{"formula": "beta-Li₂TiO₃", "sg": "C2/c", "case": "+2% biaxial strain in the (100) plane", "xc": "PET-MAD-S 1.6 (machine-learned potential)", "strain energy per atom [meV atom⁻¹]": 4.208, "avg. in-plane stress (+ = tension) [GPa]": 3.647}
{"formula": "Rh₅B₄", "sg": "P6₃/mmc", "case": "+1.2% biaxial strain in the (10-10) plane", "xc": "GGA-PBEsol", "strain energy per atom [meV atom⁻¹]": 2.988, "avg. in-plane stress (+ = tension) [GPa]": 3.747}
{"formula": "MoSeTe", "sg": "P6₃mc", "case": "+1% biaxial strain in the (0001) plane", "xc": "PET-OMat-S+D3(BJ) (machine-learned potential)", "strain energy per atom [meV atom⁻¹]": 2.575, "avg. in-plane stress (+ = tension) [GPa]": 1.832}
{"formula": "ScAlO₃ perovskite", "case": "+0.75% biaxial strain in the (010) plane", "xc": "rigid-ion Morse (force field)", "strain energy per atom [meV atom⁻¹]": 1.388, "avg. in-plane stress (+ = tension) [GPa]": 3.070}
{"formula": "K₄Sb₂O₅", "sg": "Amm2", "case": "-3.6% uniaxial strain along [001]", "xc": "GGA-PBE", "remark": "doubtful", "strain energy per atom [meV atom⁻¹]": 3.579}
{"formula": "CdZn3S4", "sg": "P3m1", "case": "+3% biaxial strain in the (0001) plane, other dimensions held", "xc": "Stillinger-Weber (force field)", "strain energy per atom [meV atom⁻¹]": 22.66, "avg. in-plane stress (+ = tension) [GPa]": 5.556}
{"formula": "ordered Sn₁.₅Ge₀.₅SiN₄", "sg": "Pm", "case": "+1.2% biaxial strain in the (001) plane", "xc": "MACE-MPA-0 (machine-learned potential)", "strain energy per atom [meV atom⁻¹]": 2.573, "avg. in-plane stress (+ = tension) [GPa]": 2.493}
{"formula": "Cs₂NiO₂", "sg": "I4/mmm", "case": "-1.6% biaxial strain in the (001) plane", "xc": "SevenNet-l3i5+D3(BJ) (machine-learned potential)", "strain energy per atom [meV atom⁻¹]": 1.768, "avg. in-plane stress (+ = tension) [GPa]": -0.681}
{"formula": "Ti3Nb2N5", "sg": "R-3m", "case": "+2.4% shear strain between [11-20] and [0001]", "xc": "MACE-MPA-0 (machine-learned potential)", "strain energy per atom [meV atom⁻¹]": 3.559, "shear stress τ [GPa]": 4.729}
{"formula": "Ni₃AgCu₂Bi₂", "sg": "Pmm2", "case": "-0.8% uniaxial strain along [010]", "xc": "SevenNet-0 (machine-learned potential)", "remark": "doubtful: it relaxed to a cell whose proportions differ from the given one's by over 8%", "strain energy per atom [meV atom⁻¹]": 0.126, "uniaxial normal stress (compression negative) [GPa]": -0.299}
{"formula": "CoAs2", "sg": "Pnnm", "case": "+2% uniaxial strain along [100], other dimensions held", "xc": "PET-OMAD-S (machine-learned potential)", "strain energy per atom [meV atom⁻¹]": 4.594, "uniaxial normal stress (compression negative) [GPa]": 4.738}
{"formula": "bronze-phase TiO₂", "case": "+2% uniaxial strain along [010], other dimensions held", "xc": "Buckingham (force field)", "strain energy per atom [meV atom⁻¹]": 4.941, "uniaxial normal stress (compression negative) [GPa]": 6.401}
{"formula": "CdHgSSe", "sg": "R3m", "case": "-2% biaxial strain in the (0001) plane", "xc": "Stillinger-Weber (force field)", "strain energy per atom [meV atom⁻¹]": 7.826, "avg. in-plane stress (+ = tension) [GPa]": -2.428}
{"formula": "YGa₂AlN₄", "sg": "Pm", "case": "-1.6% uniaxial strain along [100]", "xc": "GGA-PBEsol", "strain energy per atom [meV atom⁻¹]": 1.810, "uniaxial normal stress (compression negative) [GPa]": -2.769}
{"formula": "Co₂Ag", "sg": "I4/mmm", "case": "-3.6% biaxial strain in the (001) plane, other dimensions held", "xc": "EAM (force field)", "strain energy per atom [meV atom⁻¹]": 37.11, "avg. in-plane stress (+ = tension) [GPa]": -13.34}
{"formula": "Sn2Si3Ge5", "sg": "I-4m2", "case": "+1.2% biaxial strain in the (001) plane", "xc": "rSCAN", "remark": "doubtful", "strain energy per atom [meV atom⁻¹]": 2.757}